Simulation summary

* Hg3In3As2PSe3 (Cm), +4.5% biaxial strain in the (010) plane: HSE06 calculated VBM–CBM gap 0.00 eV
* Ba3MoO6 (C2/m), +0.75% biaxial strain in the (001) plane: HSE06 calculated VBM–CBM gap 3.38 eV
* CdSnF₆ (#149), lattice parameters set to MgSnF₆ values: GW (G0W0@PBEsol) calculated VBM–CBM gap 7.17 eV
* TiIr₂ (#65): SG4 calculated VBM–CBM gap 0.00 eV